First-principles data

According to vdW-DF-C09, KLi2AuO2 [Ama2] has a directionally averaged hole effective mass (harmonic mean) of 0.864 mₑ and a configurational energy (I4mm ordering taken as zero) of 178.3 meV atom⁻¹.
According to TPSS, orthorhombic Na<sub>2</sub>PtO<sub>2</sub> [No. 71] (under biaxial strain of +2.4% in the (001) plane, other dimensions fixed) (remark: doubtful) has a directionally averaged hole effective mass (harmonic mean) of 2.340 mₑ.
According to GGA-PBEsol, orthorhombic Ga<sub>8</sub>P<sub>3</sub>As<sub>5</sub> [No. 38] has a directionally averaged hole effective mass (harmonic mean) of 0.136 mₑ.
According to GGA-PBEsol, tetragonal Ca<sub>2</sub>ZrTiO<sub>6</sub> [No. 99] (remark: doubtful) has a directionally averaged hole effective mass (harmonic mean) of 1.570 mₑ and an elastic stiffness coefficient c<sub>33</sub> of 109.4 GPa.
At the LDA level, β-BiI (+1.5% [100] uniaxial strain, lateral dimensions fixed) shows a directionally averaged hole effective mass (harmonic mean) of 0.749 mₑ.
According to rev-vdW-DF2, rhombohedral Ag<sub>2</sub>TiWS<sub>6</sub> [No. 146] has a directionally averaged hole effective mass (harmonic mean) of 0.877 mₑ.
According to GGA-PBE, orthorhombic Ti<sub>2</sub>Sn<sub>3</sub>O<sub>10</sub> [No. 65] (under +4.5% shear between [001] and [010]) has a directionally averaged hole effective mass (harmonic mean) of 1.759 mₑ, an E<sub>strained</sub> − E<sub>unstrained</sub> of 6.497 meV atom⁻¹ and a tangential stress of 3.946 GPa.
According to LDA, trigonal HfSi<sub>7</sub>C<sub>8</sub> [No. 156] has a directionally averaged hole effective mass (harmonic mean) of 0.847 mₑ.